Calculations on the point defect B_Sb in GaAlSb2 (#115) (an ordered alloy) with r²SCAN+rVV10 with HSE06 band edges (remark: a further charge may be stable) yield a max. stable charge state q of 0.00 e and a lowest value of q among the stable charge states of -2 e. With HSE06 + one-dimensional multiphonon theory, we obtain for the point defect Co_La in A-type lanthanum oxide (net spin 3 μB at charge -1 and 2 μB at charge -2, in a metastable form at charge -1) (remark: it has rearranged away from the named sites; a real capture probably passes through an excited state; such values missed their lab check badly, and real capture can be far faster) a direct multiphonon electron capture cross-section at 300 K, charge state -1 of 2.2e-17 cm², a direct multiphonon electron capture cross-section at 150 K, charge state -1 of 5.8e-18 cm², a direct multiphonon electron capture cross-section at 450 K, charge state -1 of 4.3e-17 cm², an electron capture coefficient Cn at 300 K by direct multiphonon capture, initial charge state -1 of 2.5e-10 cm³/s and an apparent activation energy for thermally activated electron capture, from σn(T) near 300 K, capture at charge -1 of 0.05 eV. With HISS, we obtain for a nearest-neighbor H_i–Ti_Al pair in aluminum nitride (net spin 1 μB at charge +1 and 0 μB at charge 0, in a metastable form at charge +1) (remark: one charge is never the lowest (negative U); such values missed their lab check) a Franck–Condon energy EFC in final charge state +1, from the ground-state geometry of initial charge state 0 of 1.11 eV, a HR factor, q = +1, starting at the q = 0 geometry of 15, a ħω_eff, charge state q = +1, along the +1/0 configuration coordinate of 68 meV, a Franck–Condon energy EFC in final charge state 0, from the ground-state geometry of initial charge state +1 of 1.42 eV, a HR factor, q = 0, starting at the q = +1 geometry of 17 and a ħω_eff, charge state q = 0, along the +1/0 configuration coordinate of 78 meV. Calculations on a Hf atom (bonded to 5 O at 1.95 to 2.12 Å; 4.5 Å from the defect's centre; 1.3 Å into the amorphous HfO2 from the interface) at an O vacancy with added H (charge +3; 0.9 Å into the amorphous HfO2 from the interface) in a stack of all-amorphous HfO2-on-SiO2 stack with PBEsol ΔSCF on HSE06 geometries (remark: atoms' shifts narrowly missed their lab check; one small model of the interface; includes a wider rearrangement of the stack; atoms move off their sites; the passivant doesn't stay bonded at the defect; the frozen core made Hf's shifts 21% too large in test molecules) yield a Hf 4f binding energy shift with respect to the same atom without the defect of 1.09 eV, a Hf 4f chemical shift due to initial-state effects, relative to the same atom in the defect-free system of 1.16 eV and a contribution of final-state screening to the hafnium 4f XPS shift compared with the same atom without the defect of -0.07 eV.